Simulation summary

| crystal | case | theory | remark | result |
|---|---|---|---|---|
| amorphous In-Zn-O with In:Zn = 1:2 | O atom (bonded to 1 In and 3 Zn; 3.18 Å from the defect) at interstitial H (charge +1; as a hydroxyl; nearest metals Zn at 2.3 Å, Zn at 2.5 Å, In at 2.7 Å, In at 2.7 Å and In at 2.7 Å) | LAK on r2SCAN geometries | such values missed their lab check; a learned potential made the glass | quadrupole coupling C_Q of ¹⁷O -0.95 MHz |
| amorphous In-Ga-O with In:Ga = 1:5 | O atom (bonded to 1 In and 2 Ga; 3.68 Å from the defect) at an O vacancy (charge 0; the missing O was bonded to 3 Ga; nearest metals Ga at 1.9 Å, Ga at 2.2 Å, Ga at 2.4 Å, Ga at 2.6 Å and Ga at 3.9 Å) | HSE06 on r2SCAN geometries | such values missed their lab check; a learned potential made the glass | quadrupole coupling C_Q of ¹⁷O -4.21 MHz |
| amorphous In-Ga-Zn oxide (In:Ga:Zn = 2:3:1) | O atom (bonded to 1 In and 2 Ga; 2.82 Å from the defect) at interstitial H (charge -1; as a hydroxyl; nearest metals Ga at 2.4 Å, Zn at 2.6 Å, In at 2.8 Å, Ga at 3.0 Å and Ga at 3.1 Å) | DFT-r2SCAN | such values missed their lab check; a learned potential made the glass; metals trap two of the electrons, and in HSE06 such forms are almost never as stable as charge +1; includes a lasting rearrangement of the glass | quadrupole coupling C_Q of ¹⁷O 3.61 MHz; field-gradient asymmetry η 0.70 |
| amorphous In-Ga-Zn oxide (In:Ga:Zn = 1:4:1) | O atom (bonded to 1 In and 2 Ga at 1.84 to 2.17 Å), defect-free, quenched sample 8 | r2SCAN with semicore states | such values missed their lab check; a learned potential made the glass | quadrupole coupling C_Q of ¹⁷O 3.77 MHz |